Calculated properties

monoclinic CsF6K2Pd (P2_1/c, #14) | DFT-r2SCAN | energy of formation: -2.44 eV/atom